We ran r2SCAN meta-GGA on the thallium rhodium ruthenium oxide Tl₄RhRu₃O₁₄ [R-3m, rhombohedral] and found that its gain of a non-collinear order over the lowest collinear one is 4.4 meV per magnetic atom, its gain of a non-collinear order with the crystal held is 7.3 meV per magnetic atom, its gain of a non-coplanar order over the lowest flat or collinear one is 0.0 meV per magnetic atom, its gain of the lowest order found, collinear or not, over the try's own is 4.4 meV per magnetic atom, its angle between the nearest spins that lie on no one line is 120 ° and its net moment per magnetic atom with spins free to turn is 0.00 μB.